{"formula": "ScAgZrSe4", "sg": "Imma", "case": "Te substituting for Se (next to 1 Ag, 2 Sc and 1 Zr), 1 in 32", "xc": "r2SCAN+rVV10", "ΔE_sub [eV]": 0.9}
{"formula": "Al₅NiCoRu₃(110) surface", "sg": "#99", "case": "8.3 Å film", "xc": "r²SCAN", "work function [eV]": 4.8}
{"formula": "Cu₄Pt", "case": "(001) slab, about 7 Å thick, with Ag for the outermost Cu", "xc": "HSE06", "density of electronic states g(E) within roughly 0.2 eV on either side of the Fermi level [states/eV per atom]": 0.265}
{"formula": "Al₇MgSr₂", "sg": "#115", "xc": "MS-PBEl", "density of electronic states g(E) within roughly 0.4 eV on either side of the Fermi level [states/eV per atom]": 0.235}